DFT results

- rhombohedral BiFeO3, -3% biaxial strain in the (0001) plane, other dimensions held: HSE06 hybrid DFT (remark: without LO-TO splitting) maximum zone-center phonon frequency (no LO-TO splitting) 723 1/cm; vs expt.: unstrained BiFeO3 (rhombohedral R3c): highest zone-centre phonon = 525 cm⁻¹ (bulk sample, E mode, Raman spectroscopy)
- CaPbSeO6 in P312: DFT (PBEsol) lowest optical-branch frequency at the BZ center (negative for an imaginary mode) 73.55 1/cm, ⟨ε_∞⟩ 4.347, mean long-wavelength refractive index 2.085, double refraction (n_e − n_o) -0.340